Simulation summary

monoclinic ClF2NaSn [P21/m] | PBEsol | E_form: -2.11 eV/atom
orthorhombic ordered In0.5Ga0.5P0.25Sb0.75 [Pmm2], Si substituting for Sb (Si_{Sb}) (site 3 of 3), 1 in 12 | HSE06 | calculated maximum bandgap in the neighbourhood of the Fermi energy: 0.425 eV | calculated gap between the highest occupied and lowest unoccupied levels: 0.000 eV
tetragonal Nb2Rh9Zn [P4/mmm], neutral antisite Zn on the Nb sublattice (Zn_{Nb}), 48-atom cell | N12 | electronic density of states near the Fermi level (within about 0.4 eV): 0.934 states/eV per atom
monoclinic N5Nb3Ti2 [C2/m], (001) slab, 14.5 Å film | PBEsol | calculated E_g: 0.00 eV
monoclinic AlHO5S [C2/c], Pb substituting for Al (Pb_{Al}), 1 in 4 | DD-RSH-CAM | calculated maximum bandgap in the neighbourhood of the Fermi energy: 4.301 eV | calculated gap between the highest occupied and lowest unoccupied levels: 3.640 eV | total magnetic moment per cell: 1 μ_B | largest atomic spin magnetic moment: 0.382 μ_B
monoclinic H3Nb2Se6Ta [Cm] | optB88-vdW | mean atomic volume: 17.4 Å³/atom
orthorhombic CHfTi2 [Cmmm], (100) slab, 4.6 Å film | PET-MAD-S 1.6 (machine-learned potential) | surface energy per unit area: 2.06 J m⁻²
cubic N4Sc3Zr [Pm-3m] | rVV10 | electronic density of states near the Fermi level (within about 0.4 eV): 0.154 states/eV per atom
In5NP3As [R3m], (11-20) surface, 8.1 Å film | WC | electron affinity χ: 4.27 eV
Ni2P2O7 [C2/m], (110) surface, 14.9 Å film | HSE06 (remark: not the ground state) | surface energy per unit area: 0.44 J m⁻²
orthorhombic Br2Cl5Cs8Se [Imma], middle pair | r2SCAN+D3(BJ)-ATM (remark: doubtful: it includes the strain energy of another functional's geometry) | E(pair) − E(isolated defects): 0.016 eV
trigonal BaCa2P2 [P-3m1] | PBEsol (remark: doubtful: it relaxed to a cell whose proportions differ from the given one's by over 8%) | mean atomic volume: 29.8 Å³/atom
anti-K2NiF4-type Bi2Ca4O | PBEsol | calculated maximum bandgap in the neighbourhood of the Fermi energy: 0.730 eV | calculated gap between the highest occupied and lowest unoccupied levels: 0.730 eV
orthorhombic ordered AlP0.25As0.75 [Pmn21], neutral antisite P on the Al sublattice (P_{Al}) (site 2 of 4), 32-atom cell, from the pure elements | LDA (remark: doubtful: it includes the strain energy of another functional's geometry) | defect formation energy: 2.64 eV
monoclinic GaVO4 (gallium vanadate) [C2/m] | r2SCAN | reciprocal of the direction-averaged inverse hole effective mass: 2.026 m_0
orthorhombic Al2CuGa3O8 [Imm2], F substituting for O (F_{O}) (next to 2 Al and 2 Ga), 1 in 16 | HSE06 (remark: doubtful: the cell isn't fully relaxed) | substitutional energy: 1.57 eV
orthorhombic ordered W0.2Mo0.8Ge2 [Fmmm], (010) slab, 8.2 Å film | HSE06 | work function: 4.47 eV
ilmenite-type cadmium metastannate, Cu substituting for Sn (Cu_{Sn}), 1 in 8 | r2SCAN | total magnetic moment per cell: 1 μ_B | largest atomic spin magnetic moment: 0.583 μ_B
orthorhombic BrCoTe [Pmmn], neutral antisite Te on the Co sublattice (Te_{Co}), 24-atom cell, from the pure elements | rVV10 | defect formation energy: 1.25 eV
Ga4BAs3Sb2 [R3m] | r2SCAN | E_form: -0.18 eV/atom
SnSi7C2 [Cm], neutral Si vacancy (site 4 of 7), 30-atom cell | r2SCAN (remark: doubtful: a missing or small moment may come from starting with too little spin, or none) | electronic density of states near the Fermi level (within about 0.4 eV): 0.192 states/eV per atom
monoclinic B4Nb3 [C2/m], In substituting for Nb (In_{Nb}) (7-fold site), 1 in 15 | PET-OMAD-S (machine-learned potential) | substitutional energy: 4.00 eV
orthorhombic Ge2SiTi5 [Fmmm], neutral antisite Si on the Ge sublattice (Si_{Ge}), 32-atom cell | HSE03 | electronic density of states near the Fermi level (within about 0.4 eV): 0.856 states/eV per atom
orthorhombic GePtZr [Pnma] | WC | electronic density of states near the Fermi level (within about 0.4 eV): 0.293 states/eV per atom
LaMnF5 [C2/c], Fe substituting for Mn, 1 in 4 | mBEEF (remark: not the ground state) | total magnetic moment per cell: 19 μ_B | largest atomic spin magnetic moment: 4.650 μ_B
tetragonal Bi2NiO6 [P42/mnm], (001) slab, 9.8 Å film | r2SCAN (remark: doubtful) | surface energy per unit area: 1.42 J m⁻²
trigonal ordered Ba0.5Sr0.5 [P-3m1], (10-10) slab, 7.4 Å film | r2SCAN+SOC (remark: doubtful) | electronic density of states near the Fermi level (within about 0.2 eV): 2.024 states/eV per atom
tetragonal UOTe (uranium oxytelluride) [P4/nmm], Cl substituting for O (Cl_{O}), 1 in 8 | PBEsol | length of lattice vector a: 3.992 Å | c lattice constant: 7.467 Å | doped-site bond distance d_avg, averaged over the 4 nearest neighbours: 2.582 Å | change in average atomic volume: 3.722 %
orthorhombic CdGePt [Pnma] | WC | calculated E_g: 0.00 eV
trigonal Pb6S2Se3Te [P3m1], neutral antisite Se on the S sublattice (Se_{S}) (site 1 of 2), 36-atom cell, from the pure elements | r2SCAN | defect formation energy: 0.01 eV
trigonal Ba3Bi2FeO9 [P-3m1], neutral vacancy on the O sublattice (V_{O}) (next to 1 Fe), 30-atom cell | r2SCAN | electronic density of states near the Fermi level (within about 0.4 eV): 0.064 states/eV per atom | spin polarization around the Fermi energy: 21.05 % | total magnetic moment per cell: 8 μ_B | largest atomic spin magnetic moment: 3.737 μ_B
monoclinic ordered Mg0.25Cd0.25Zn0.5Se0.25S0.75 [Cm] | MACE-MPA-0 (machine-learned potential) | mean atomic volume: 23.3 Å³/atom